Calculated properties

P42/mnm SnO2(101) on P212121 BaSiO3(001)
functional: r2SCAN+rVV10
work of separation (WoS): 1.35 J/m²
shortest nearest-neighbor distance across the interface: 2.13 Å
interface dipole barrier: 3.23 eV

Ga2AsP(001) with a C49-TiSi2 overlayer
functional: DFT-r2SCAN
specific interface energy γi: 0.328 J/m²

Ge0.9375Sn0.0625/Si0.71875Ge0.28125 on Si0.75Ge0.25(001)
functional: HSE06+SOC
conduction band lineup (Si0.71875Ge0.28125 measured from Ge0.9375Sn0.0625): -0.280 eV
valence band lineup (Ge0.9375Sn0.0625 measured from Si0.71875Ge0.28125): 0.895 eV
calculated bandgap of Ge0.9375Sn0.0625: 0.401 eV
calculated bandgap of Si0.71875Ge0.28125: 1.02 eV

cubic SrTe(100)/rhombohedral RbLaO2(10-14) stack
functional: r2SCAN+rVV10
work of separation (WoS): 0.474 J/m²
shortest nearest-neighbor distance across the interface: 2.39 Å
interface dipole barrier: 1.28 eV

cubic GaAs(100)/cubic RuS2(100) stack
functional: r2SCAN+rVV10
work of separation (WoS): 1.40 J/m²
shortest nearest-neighbor distance across the interface: 2.38 Å
interface dipole barrier: -0.273 eV

trigonal SiTe2(10-10)/hexagonal AlN(10-10) stack
functional: r2SCAN+rVV10
shortest nearest-neighbor distance across the interface: 1.74 Å
interface dipole barrier: 0.393 eV

I41/amd ThCl4(100) on P63/mmc BN(0001)
functional: r2SCAN+rVV10
work of separation (WoS): 0.133 J/m²
shortest nearest-neighbor distance across the interface: 3.48 Å
interface dipole barrier: -0.00554 eV

cubic Co(100)/cubic ZnS(100) stack
functional: r2SCAN+rVV10
remark: this method failed a lab check: work of separation
work of separation (WoS): 2.06 J/m²

Ba3Pt on amorphous ZrO2
functional: r2SCAN with HSE06 band edges
remark: a learned potential made the glass; doubtful
p-SBH: 4.37 eV

cubic GaAs(110)/cubic InP(110) interface
functional: r2SCAN+rVV10 with HSE06 band edges
valence band lineup (GaAs measured from InP): 0.407 eV
conduction band lineup (GaAs measured from InP): 0.331 eV
measured: the interface of InP with GaAs: conduction band offset = 0.43 eV (in size)

amorphous Si0.7La0.3O1.13N0.48/4H-SiC
functional: DFT-r2SCAN
remark: a learned potential made the glass
density of the dielectric: 3.90 g/cc
ε_inf (insulator): 3.31

tetragonal IrO2(100)/cubic ZrRh3(110) stack
functional: r2SCAN+rVV10
work of separation (WoS): 3.54 J/m²
shortest nearest-neighbor distance across the interface: 2.00 Å
work function difference (IrO2 minus ZrRh3): 2.32 eV

cubic NaBr(100)/hexagonal Li3N(10-10) interface
functional: r2SCAN+rVV10 with HSE06 band edges
valence band lineup (NaBr measured from Li3N): -3.33 eV
conduction band lineup (NaBr measured from Li3N): 0.00187 eV

junction between Si0.84375Ge0.15625 and Si0.5625Ge0.4375 grown on Si0.75Ge0.25(110)
functional: HSE06+SOC
conduction band lineup (Si0.5625Ge0.4375 measured from Si0.84375Ge0.15625): 0.119 eV
valence band lineup (Si0.84375Ge0.15625 measured from Si0.5625Ge0.4375): -0.261 eV
calculated bandgap of Si0.84375Ge0.15625: 1.05 eV
calculated bandgap of Si0.5625Ge0.4375: 0.911 eV

W2Ti4O in No. 227
functional: DFT-r2SCAN
ρ_calc: 9.40 g/cc
energy relative to competing phases: 215 meV per atom
cohesive energy: 6.05 eV atom⁻¹
DOS at the Fermi level: 0.80 per eV per atom

ordered In0.5Ga1.5O3 in No. 2
functional: DFT-HSE06
calculated energy gap: 3.8 eV
measured: In0.5Ga1.5O3 (alloy): band gap = 4.55 eV (film)